First-principles data

When the reaction Ru(MeCp)* + O* → Ru* + cyclo[C(CH3)(O)CHCHCHCH]* on Ru(0001) is calculated with harmonic transition-state theory on RPBE//rev-vdW-DF2 (remark: only an estimate, as no saddle converged), the log10 k_fwd (s⁻¹ per site, unit coverages) at 200 °C is -14.4, the log10 k_fwd (s⁻¹ per site, unit coverages) at 300 °C is -10.0, the log10 k_fwd (s⁻¹ per site, unit coverages) at 400 °C is -6.9 and the log₁₀(k_−1/s⁻¹), reverse step, per site with θ = 1 for each reacting adsorbate, T = 300 °C is 8.2. When SiH₃* → SiH₂* + H* on the Mo/Si-terminated (110) surface of tetragonal MoSi₂ is calculated with harmonic transition-state theory on RPBE//rev-vdW-DF2, the log₁₀ of the forward rate constant kf (s⁻¹) at 200 °C is 11.3, the log₁₀ of the forward rate constant kf (s⁻¹) at 300 °C is 11.7, the log₁₀ of the forward rate constant kf (s⁻¹) at 400 °C is 12.0 and the log₁₀(k_−1/s⁻¹), reverse step, per site with θ = 1 for each reacting adsorbate, T = 300 °C is 9.3. We ran harmonic transition-state theory on RPBE//rev-vdW-DF2 on O* + NH* → N* + OH* on Mo(111) and found that its log10 k_fwd (s⁻¹ per site, unit coverages) at 200 °C is 9.4, its log10 k_fwd (s⁻¹ per site, unit coverages) at 300 °C is 10.0, its log10 k_fwd (s⁻¹ per site, unit coverages) at 400 °C is 10.4 and its log₁₀(k_−1/s⁻¹), reverse step, per site with θ = 1 for each reacting adsorbate, T = 300 °C is 9.6. When the surface reaction SiHCl_ads → SiH_ads + Cl_ads on single-crystal Rh(111) is calculated with harmonic transition-state theory on r2SCAN+rVV10//rev-vdW-DF2 (remark: the same calculation in rev-vdW-DF2 missed its lab check on barriers; the slab's lower magnetic state isn't used), the log₁₀ of the forward rate constant kf (s⁻¹) at 200 °C is 11.6, the log₁₀ of the forward rate constant kf (s⁻¹) at 300 °C is 11.8, the log₁₀ of the forward rate constant kf (s⁻¹) at 400 °C is 11.9 and the log₁₀(k_−1/s⁻¹), reverse step, per site with θ = 1 for each reacting adsorbate, T = 300 °C is 6.8. When the reaction hfac* + HI* → Hhfac* + I* on Ir(111) (Hhfac: hexafluoroacetylacetone (enol), hfac: hexafluoroacetylacetonate) is calculated with harmonic transition-state theory on r2SCAN+rVV10//rev-vdW-DF2 (remark: the same calculation in rev-vdW-DF2 missed its lab check on barriers), the log10 k_fwd (s⁻¹ per site, unit coverages) at 200 °C is 10.7, the log10 k_fwd (s⁻¹ per site, unit coverages) at 300 °C is 10.9, the log10 k_fwd (s⁻¹ per site, unit coverages) at 400 °C is 11.1 and the log₁₀(k_−1/s⁻¹), reverse step, per site with θ = 1 for each reacting adsorbate, T = 300 °C is -3.9. When MoO(OH)(ad) → MoO₂(ad) + H(ad) on β-Mo₂N(001) (Mo/N-terminated) is calculated with harmonic transition-state theory on r2SCAN+rVV10//rev-vdW-DF2 (remark: the same calculation in rev-vdW-DF2 missed its lab check on barriers), the log₁₀ of the forward rate constant kf (s⁻¹) at 200 °C is 3.2, the log₁₀ of the forward rate constant kf (s⁻¹) at 300 °C is 4.8, the log₁₀ of the forward rate constant kf (s⁻¹) at 400 °C is 5.9 and the log₁₀(k_−1/s⁻¹), reverse step, per site with θ = 1 for each reacting adsorbate, T = 300 °C is -0.6.